Calculated properties

Within transition-state theory on r2SCAN+rVV10, a single Cr adatom on a MoS2 monolayer (remark: this method missed its lab check on barriers) is found to have a rate per path of hopping in the easiest direction (25 °C) of 1.9e+08 s⁻¹, a rate per path of hopping in the easiest direction (100 °C) of 1.4e+09 s⁻¹, a rate per path of hopping in the easiest direction (250 °C) of 1.4e+10 s⁻¹ and a rate per path of hopping in the easiest direction (400 °C) of 5.1e+10 s⁻¹.
Within r2SCAN+rVV10, a surface Ir atom (bonded to 9 Ir, and to C of the adsorbate; 1.1 Å below the adsorbate-free surface's top heavy atom) beside intact adsorbed CF on Ir(111)-(2×2)-O (θ = 1/4, fcc sites) (coverage 0.98 per nm²) (remark: at best metastable, as a reacted form is lower; a bond of the surface opens) is found to have a shortest bond length Ir-Ir of 2.69 Å, a longest bond length Ir-Ir of 2.79 Å and a bond length Ir-C (to the adsorbate) of 1.96 Å.
Within PBE0-D3(BJ)//ωB97X-D3(BJ), gaseous InMe(dmp) (name: (3-dimethylaminopropyl)(methyl)indium) (remark: not checked against measurements) is found to have a vertical ionization energy of 5.85 eV, an adiabatic ionization energy of 4.87 eV, a vertical electron affinity of 0.24 eV, an adiabatic electron affinity of 0.79 eV and an anion vertical detachment energy of 1.12 eV.
the reaction SiH2Br* → SiHBr* + H* on Si-terminated C54-TiSi2(111) was studied in optB88-vdW//rev-vdW-DF2 (remark: not checked against measurements), where its reaction energy (each species adsorbed separately) equals -0.17 eV.
gas-phase ZrCl2(OH) fragmentation yielding ZrCl2 and OH was studied in B2GP-PLYP-D3(BJ)//ωB97X-D3(BJ) (remark: not checked against measurements), where its bond dissociation energy at 0 K equals 5.72 eV.
a Pca2_1 HfO2 (110) slab in vacuum (8 cation layers) (polar axis c, with 3 HF taken up on each face per 36 Å² cell) was studied in r2SCAN+rVV10 (remark: not checked against measurements; sensitive to the arrangement of H; the k-mesh can miss a band edge), where its electron affinity (from the bulk band edge, mean of both faces) equals 2.89 eV.
Within ωB97M-V//ωB97X-D3(BJ), gaseous Al(NEt2)3 (name: tris(diethylamido)aluminium) is found to have a N 2p share of the orbital emptied by vertical ionization of 75 %, a H 1s share of the orbital emptied by vertical ionization of 12 %, a C 2p share of the orbital emptied by vertical ionization of 8 % and a root-mean-square radius of the orbital emptied by vertical ionization of 1.9 Å.
Within DD-r2SCAN, Hg replacing Si (Hg_Si) in zincblende SiGe (space group No. 216) (an ordered alloy, net spin 2 μB at charge 0 and 1 μB at charge -1) (remark: the spin is unsure; such values missed their lab check) is found to have a vertical emission energy if radiative (electron capture at charge 0) of 0.66 eV, a vertical photoionization energy (electron release from charge -1) of 0.83 eV, a vertical emission energy if radiative (hole capture at charge -1) of 0.26 eV and a vertical photoionization energy (hole release from charge 0) of 0.44 eV.